PBE run on TiHf₂N₃ (space group No. 164) finished: density of states within about 0.2 eV of the Fermi level = 0.349 states/eV per atom
LDA run on AuPd (space group No. 221) (remark: doubtful) finished: density of states within about 0.2 eV of the Fermi level = 0.649 states/eV per atom